1. TiN(111)/Hf0.5Zr0.5O2/TiN(111) heterostructure with an orthorhombic Hf0.5Zr0.5O2 layer, interstitial H (1.8 Å into the orthorhombic Hf0.5Zr0.5O2 from the electrode's outer plane that the polarization points away from; nearest its centre are H at 0.0 Å, Ti at 1.8 Å and Hf at 2.0 Å) in a stack: PBEsol on r2SCAN geometries (remark: atoms' shifts narrowly missed their lab check; one small model of the interface; the stack's own moments are left out) defect-induced initial-state N 1s core-level shift for one atom 3.6 Å from the defect center 0.00 eV, defect-induced initial-state Hf 4f core-level shift for one atom 3.6 Å from the defect center -0.01 eV, defect-induced initial-state Zr 3d core-level shift for one atom 3.7 Å from the defect center -0.01 eV